First-principles data

We ran the Hubbard-I limit (on PBEsol, with multiplets scaled as the lanthanides' are) on NaCl-type americium monoxide and found that its valence state of the f-block ion (Hubbard-I limit) is 3 and its Hubbard-I charge-transfer energy ΔCT (filled bands → f shell) is 1.1 eV.
When SiC: 4H-SiC with 2 N and 1 O added, and 1 C and 1 Si removed, in charge state −1, structure 5f28e2 is calculated with PBEsol, the ΔE vs. initial structure is -1.11 eV.